Computed values

## Na₂Te(111) (Fm3̄m) on top of Ba₃V₂O₈(0001) (R3̄m)
r2SCAN+rVV10 results
work per unit area to separate the interface into two free surfaces: 0.608 J m-2
smallest cross-interface atomic separation: 2.29 angstrom
dipole potential step across the interface: 1.90 eV

## ScF₃(110) (Pm3̄m)/CeO₂(110) (Fm3̄m) junction
r2SCAN+rVV10 with HSE06 band edges results
hole barrier from ScF₃ into CeO₂: -1.90 eV
electron barrier from CeO₂ into ScF₃: 3.41 eV

## Ir(001) deposited on Sr-terminated SrZrO₃(101)
r2SCAN+rVV10 results
interlayer distance at the interface: 2.28 angstrom

## zinc-blende ZnS (space group No. 216)
DFT (r2SCAN) results
formation enthalpy: -0.98 eV atom⁻¹
measured: formation enthalpy -208.2 kJ/mol (sphalerite, 298 K)